According to r2SCAN+rVV10, I4/mcm CuAl₂(211) deposited on R-3m KBiS₂(10-14) (remark: this method failed a lab check: work of separation) has an interfacial work of separation of 0.88 J/m^2.

At the dielectric-dependent PBE0 level, the SiGe–amorphous Hf₀.₉Si₀.₁O₁.₄₅N₀.₃₆ interface (remark: a learned potential made the glass; this method failed its lab check) shows a calculated band-gap energy of the gate insulator of 4.941 eV.

At the r2SCAN level, the Hf₂Si/Si(100) interface, with interfacial B shows a γ_int of 1.14 J/m^2.

At the r2SCAN+rVV10 with HSE06 band edges level, a Fm-3m NaBr(110)/F-43m BeS(110) junction shows a valence band offset (NaBr relative to BeS) of -1.74 eV and a conduction band offset (NaBr relative to BeS) of -0.48 eV.